Computed values

A surface Cu atom (bonded to 9 Cu, and to C and Al of the adsorbate; 0.2 Å above the adsorbate-free surface's top heavy atom) beside intact adsorbed AlMe3 on Cu(111) (clean surface) (surface concentration Γ = 1.14 nm⁻²) was studied in r²SCAN on r²SCAN+rVV10 geometries, where its Bader effective charge of copper in the ground state equals 0.02 e and its Cu Bader charge (core-hole state, incl. hole charge) equals 0.56 e.